A (001) film of Mg6Pt5Ag (about 14 Å thick ({101} on the underlying tetragonal axes), with Zn for the outermost Mg) was studied in HISS, where its work function equals 4.72 eV.